DFT results

With HSE06, we obtain for orthorhombic CaZnSi (Cmcm) a D(E) averaged from about 0.4 eV below to about 0.4 eV above E$_{F}$ of 0.177 states/eV per atom.

Calculations on Y6Cu2AlIn3 (I4mm) with PBEsol yield a D(E) averaged from about 0.4 eV below to about 0.4 eV above E$_{F}$ of 0.708 states/eV per atom, a Voigt–Reuss–Hill shear modulus of 35.22 GPa, a VRH-averaged elastic modulus E of 90.28 GPa, an elastic stiffness constant C$_{11}$ of 118.4 GPa, an elastic stiffness constant C$_{12}$ of 27.68 GPa and an elastic stiffness constant C$_{13}$ of 57.81 GPa.